Simulation summary

the gas-phase reaction CF2C(OH)CHC(CF3)OH → CF2CCHC(CF3)O + H2O was studied in optB88-vdW//PBE0-D3(BJ) (remark: the same calculation in ωB97M-V missed its lab check on main-group barriers), where its ΔH‡_298 (single step) equals 151.0 kJ/mol.